α-cristobalite SiO2(101) with 4.9 NH2 per nm², band of the symmetric N-H stretch of weakly hydrogen-bonded NH2 bonded to Si (the lower in wavenumber of 2 such; 4 modes per cell), 1.6 nm² cell by r²SCAN+rVV10 (remark: such values missed their lab check in r2SCAN+rVV10; one of several forms of this termination) -> harmonic band position averaged over modes with intensities as weights 3425 cm-1, vibrational wavenumber in the harmonic approximation with hydrogen exchanged for deuterium 2487 cm-1